First-principles data

Compound & Symmetry & System & measured & Theory & Remark & Result \\
\hline
KLi2InF6 & R-3 & - & - & DFT (PBEsol) & - & volume 15.0 Å³/atom \\
Zr$_{4}$O$_{2}$SbS & P$\bar{6}$m2 & - & - & DFT (r2SCAN) & - & formation energy -1.78 eV/atom \\
BaZrAs2 & P63/mmc & -1% biaxial strain in the (10-10) plane & - & PET-MAD-S 1.6 (machine-learned potential) & - & energy relative to the unstrained cell 2.186 meV/atom; mean in-plane stress, positive in tension -1.344 GPa \\
Ca$_{3}$LaSe$_{4}$ & Cmmm & -1.5% strain applied along the [010] axis & - & DFT (r2SCAN) & - & calculated band gap 0.00 eV \\
CaSnCl$_{6}$ & P312 & - & - & DFT (PBEsol) & - & formation energy -1.50 eV/atom \\
Cs$_{2}$SnCl$_{2}$At$_{2}$ & I4/mmm & at p = 0.5 GPa & - & HSE12 & - & electron effective mass 0.28 m_e \\
Ir3Ni3Cd2 & Pmmm & - & - & MACE-MPA-0 (machine-learned potential) & without LO-TO splitting & highest zone-center phonon 205 cm-1 \\
MgCd$_{3}$Te$_{4}$ & P$\bar{4}$m2 & - & - & hybrid DFT (HSE06) & - & calculated band gap 1.97 eV \\
IrNi$_{7}$ & Fm$\bar{3}$m & - & - & PBEsol+SOC & - & density of states within about 0.2 eV of the Fermi level 1.777 states/eV per atom; largest spin moment on one atom 0.770 μB; largest orbital moment on one atom, in size 0.066 μB \\
Ge$_{2}$Bi$_{2}$Se$_{5}$ & - & ultrathin sheet & - & DFT (PBEsol) & - & electron affinity 4.88 eV \\
In$_{4}$TeS$_{3}$ & P2$_{1}$ & - & - & PET-MAD-S 1.6 (machine-learned potential) & - & volume 27.1 Å³/atom \\
tetragonal PdS & - & - & band gap = 1.6 eV & WC & - & calculated band gap 0.00 eV \\